Calculations on Ir(acac)(CO)2 + PH3 → IrH(acac)(PH2)(CO)2 (gas-phase oxidative addition) (acac: acetylacetonate) with r²SCAN-D4//ωB97X-D3(BJ) (remark: the same calculation in ωB97M-V missed its lab check on transition metals' reaction enthalpies) yield a reaction enthalpy ΔH_r (298 K) of -22.0 kJ/mol.